Calculations on the reaction Ru(PhEt)(chd)* + O* → Ru(cyclo[CH2CHCHCHCHCH])(PhEt)* + OH* on Ru(0001) precovered with 7.5 O per nm² (1.59 nm² cell, PhEt: ethylbenzene, chd: 1,3-cyclohexadiene) with harmonic transition-state theory on RPBE//rev-vdW-DF2 (remark: may be too fast, as any rise to the separated fragments isn't counted) yield a log10 of the forward rate constant in s⁻¹ (200 °C, per site at unit coverages) of 8.6, a log10 of the forward rate constant in s⁻¹ (300 °C, per site at unit coverages) of 9.4 and a log10 of the forward rate constant in s⁻¹ (400 °C, per site at unit coverages) of 10.0. With harmonic transition-state theory on rev-vdW-DF2, we obtain for CH$_2$CH(ads) → CH$_2$(ads) + CH(ads) on Rh(111) (remark: this method missed its lab check on barriers) a log10 of the forward rate constant in s⁻¹ (200 °C) of 4.1, a log10 of the forward rate constant in s⁻¹ (300 °C) of 5.7, a log10 of the forward rate constant in s⁻¹ (400 °C) of 6.8 and a log10 of the backward rate constant in s⁻¹ (300 °C, per site at unit coverages) of 2.4. With harmonic transition-state theory on optB88-vdW//rev-vdW-DF2, we obtain for the reaction Mo(PhEt)2* + O* → Mo(PhEt)* + cyclo[C(CH2CH3)(O)CHCHCHCHCH]* on Mo(110) precovered with 4.6 O per nm² (1.75 nm² cell, PhEt: ethylbenzene) (remark: the same calculation in rev-vdW-DF2 missed its lab check on clean surfaces' barriers; only an estimate, as no saddle converged; may be too fast, as any rise to the separated fragments isn't counted) a log10 of the forward rate constant in s⁻¹ (200 °C, per site at unit coverages) of -0.6, a log10 of the forward rate constant in s⁻¹ (300 °C, per site at unit coverages) of 1.7 and a log10 of the forward rate constant in s⁻¹ (400 °C, per site at unit coverages) of 3.3. With harmonic transition-state theory on rev-vdW-DF2, we obtain for the reaction CH3CH(CH3)OH* → CH3CH(CH3)O* + H* on Ir(111) (remark: this method missed its lab check on barriers) a log10 of the forward rate constant in s⁻¹ (200 °C) of 7.0, a log10 of the forward rate constant in s⁻¹ (300 °C) of 8.0, a log10 of the forward rate constant in s⁻¹ (400 °C) of 8.6, a log10 of the backward rate constant in s⁻¹ (300 °C, per site at unit coverages) of 7.7 and a log10 of the reaction probability per collision from the gas (300 °C) of -1.6.